DFT results

r²SCAN+rVV10 gives a Mo atom (bonded to 2 O and 2 Cl, and to O of the surface) of intact adsorbed MoO2Cl2 on bare bixbyite Y2O3(111) (coverage 0.52 per nm²) (remark: partly dissociated, with a bond stretched by over 18%; at best metastable, as a reacted form is lower) a minimum bond distance r_min(Mo–O) of 1.67 Å, a maximum bond distance r_max(Mo–O) of 1.74 Å, a minimum bond distance r_min(Mo–Cl) of 2.42 Å, a maximum bond distance r_max(Mo–Cl) of 2.67 Å, a r(Mo_ads–O_surf) of 1.84 Å and a z − z(top heavy atom of the adsorbate-free surface) of 1.5 Å.